Computed values

Q: What does PBEsol give for Heusler Co2FeGe(110) (t_film = 6.0 Å)?
A: The density of states within about 0.2 eV of the Fermi level is 0.724 states/eV per atom, the spin polarisation near the Fermi level is -27.44 % and the largest spin moment on one atom is 2.866 μB.

Task: estimate the MACE-MPA-0 (machine-learned potential) result for Ge2SnSiO8 [Immm].
Answer: transverse speed of sound in a polycrystal 4.449 km/s and elastic Debye temperature 683.4 K

Q: What does LDA give for the (10-10) surface of wurtzite MgTe [P63mc] (15.8 Å film)?
A: The ionization energy is 6.11 eV.

Task: estimate the PBEsol result for RuCoNi(010) [P21/m] (t_film = 5.1 Å).
Answer: work function 4.60 eV

Task: estimate the PBE result for ordered Cd0.6Zn0.4Se0.8Te0.2 [Cm].
Answer: volume 28.4 Å³/atom

Q: What does WC give for RbZnH3 [Pm-3m]?
A: The density of states within about 0.4 eV of the Fermi level is 0.067 states/eV per atom.

Q: What does RPBE give for ordered In0.5Al0.5P0.5As0.5(010) [Cc] (t_film = 8.2 Å) (remark: doubtful: it includes the strain energy of another functional's geometry)?
A: The surface energy is 0.55 J/m2.

Q: What does MACE-MPA-0 (machine-learned potential) give for La_Y in YB6 [Pm-3m] (1 in every 8 substituted)?
A: The substitution energy is -1.09 eV.

Q: What does rev-vdW-DF2 give for Ta_Nb in NbMoB4 [P6/mmm] (1 in every 4 substituted) (remark: doubtful: it includes the strain energy of another functional's geometry)?
A: The substitution energy is 0.24 eV.

Q: What does PET-OMat-S (machine-learned potential) give for Si3GeSn2 [Imm2]?
A: The volume is 25.6 Å³/atom.

Task: estimate the PBEsol result for InBP2(11-20) [P3m1] (t_film = 3.6 Å).
Answer: ionization energy 5.30 eV

In the lab, the (110) surface of GaAs (F-43m) shows an electron affinity of 4.07 eV (single crystal, (110) face, photoelectric threshold minus gap).
Q: What does HSE06@PBE give for the (110) surface of zinc-blende GaAs [F-43m] (12.2 Å film)?
A: The electron affinity is 3.77 eV.

Task: estimate the rev-vdW-DF2 result for Sn2PtSSe5 [P3m1].
Answer: lattice constant a 3.797 Å and lattice constant c 17.16 Å

Task: estimate the AM05 result for the (100) surface of CrCTe [Pmn21] (8.5 Å film).
Answer: work function 4.22 eV

Q: What does PBE give for a neutral Lu-on-Co antisite in LuCoMnSi2 [I-4m2] (25-atom cell, from the pure elements) (remark: doubtful)?
A: The formation energy is 2.84 eV.

Q: What does PBEsol give for a (0001) film of Mn3Ir (about 8 Å thick, with Mg for the outermost Mn)?
A: The density of states within about 0.2 eV of the Fermi level is 1.011 states/eV per atom.

Task: estimate the r2SCAN result for ordered Ga0.75Al0.25As(11-20) [P3m1] (t_film = 10.0 Å).
Answer: surface energy 0.67 J/m2

Q: What does PBEsol give for the (110) surface of TaAsP [C2/m] (12.3 Å film)?
A: The work function is 5.12 eV.

Task: estimate the PBE result for Sn substituting for Ge (site 1 of 2) in Si3C2Ge [Pm] (1 in 4) (remark: doubtful).
Answer: substitution energy 1.48 eV

Task: estimate the optB88-vdW result for neutral V_Hf in B1 HfN (54-site supercell) (remark: doubtful).
Answer: density of states within about 0.4 eV of the Fermi level 0.245 states/eV per atom

Q: What does r2SCAN give for ordered Sr0.5Ca1.5Pd2In [P1]?
A: The formation energy is -0.75 eV/atom.

Task: estimate the PET-MAD-S 1.6 (machine-learned potential) result for ordered Al0.4In0.4Ga0.2As0.4Sb0.6 [Pm].
Answer: formation energy -0.31 eV/atom

Task: estimate the PBE result for ordered Hf0.5Zr0.5Si [P21/m].
Answer: lattice constant a 5.285 Å, lattice constant b 3.799 Å, lattice constant c 6.957 Å, density 7.750 g/cm³, mean distance to the nearest neighbour 2.601 Å and β of the conventional cell 90.17 °

Task: estimate the revPBE+D3(BJ) result for Ga3PAs2(100) [Imm2] (t_film = 3.9 Å).
Answer: ionization energy 5.25 eV